1. orthorhombic MnPdS4 in Imma: r2SCAN+SOC orbital moments (spins along a, Mn) 0.002 μB, orbital moments (spins along c, Mn) 0.005 μB
2. BaSrAg in C2/m: r2SCAN plasma frequency 2.06 eV, rms Fermi velocity 2.94 ×10⁵ m/s, resistivity times mean free path 37.3 ×10⁻¹⁶ Ω m², lowest plasma frequency 1.47 eV, highest plasma frequency 2.48 eV, resistivity times mean free path along best axis 27.6 ×10⁻¹⁶ Ω m²
3. tetragonal CaNPt in P42/mmc: r2SCAN daylight through a 10 nm film 57 %
4. tetragonal ClPrTe in P4/nmm, valence-band holes: HSE06 Seebeck coefficient at 600 K (doping 1e+21 per cm³) 67 μV/K
5. RbPtOsO6 in Imma, 189Os Mössbauer spectrum: r2SCAN quadrupole coupling (Os) -11.82 mm/s, field gradient Vzz (Os) -16.6 ×10²¹ V/m², field gradient's asymmetry (Os) 0.65
6. orthorhombic Cu2HgSe2SnTe2 in Fmm2: r2SCAN+rVV10 field gradient Vzz (Hg) -3.54 ×10²¹ V/m², field gradient's asymmetry (Hg) 0.63
7. junction between Ga0.3125Al0.6875N and Al0.8125In0.1875N, (0001) orientation, at the in-plane lattice constant of GaN: HSE06+SOC (remark: this method failed a lab check: barrier for holes) hole barrier from the first layer into the second 0.005 eV
8. orthorhombic CdHgS2 in Pna21: r2SCAN+rVV10 rms displacement at 298 K (S, a) 0.136 Å, rms displacement at 298 K (S, b) 0.134 Å, rms displacement at 298 K (S, c) 0.137 Å
9. monoclinic Br4I3Rb8 in C2/m: r2SCAN+rVV10 energy above hull 36 meV/atom, cohesive energy 2.84 eV/atom, density 3.24 g/cm³, formation energy with spin-orbit coupling -1.700 eV/atom
10. orthorhombic CsHgTe in Immm: r2SCAN+rVV10 field gradient Vzz (Hg) 57.8 ×10²¹ V/m², field gradient's asymmetry (Hg) 0.22
11. tetragonal AgGe2LaMn in I-4m2: r2SCAN+SOC orbital moments (spins along c, Mn) 0.009 μB, orbital moments (spins along c, Ag) 0.005 μB, orbital moments (spins along a, Mn) 0.009 μB
12. monoclinic Nb2O15P4 in P21, valence-band holes: HSE06+SOC (remark: The holes are so heavy that they may hop rather than move in bands, which the calculation assumes) highest power factor over relaxation time (600 K) 1.9 ×10¹⁰ W/(m K² s), highest power factor over relaxation time (900 K) 2.5 ×10¹⁰ W/(m K² s)